Calculated properties

When Ag2GaBSe4 [Aem2] is calculated with WC (remark: doubtful: the gap is so narrow that the bands may be crossed or inverted), the calculated E_gap is 0.14 eV.
When Al4NP2Sb [Amm2] is calculated with HSE06 hybrid DFT, the calculated E_gap is 0.00 eV.
We ran HSE06 hybrid DFT on Al3SbAs2 [P-3m1] (P3m1-type order, 33% pairs of dissimilar atoms) and found that its calculated E_gap is 0.00 eV.
We ran vdW-DF-cx on Cd3Al2O6 [R3m] (fixed Mg3Al2O6 cell) and found that its calculated E_gap is 0.50 eV.
When δ-Al3Ni2 [P-3m1] (+4.5% shear strain between [1-100] and [11-20]) is calculated with HSE06 hybrid DFT, the calculated E_gap is 0.00 eV.
We ran r2SCAN meta-GGA on GaIn3AlN5 [R3m] (uniaxially strained by -2.25% along [11-20], zero transverse strain) and found that its calculated E_gap is 0.39 eV.
When CaZnBiSb [I4/mmm] (biaxial ε∥ = +1%, (100) plane) is calculated with HSE06 hybrid DFT, the calculated E_gap is 0.00 eV.
We ran HSE06 hybrid DFT on Sn2GeC5 [Amm2] and found that its calculated E_gap is 0.58 eV.